Q: What does vdW-DF-cx give for Na2LiFeH6 [No. 164] (spins parallel)?
A: The net moment is 0.10 μB per atom.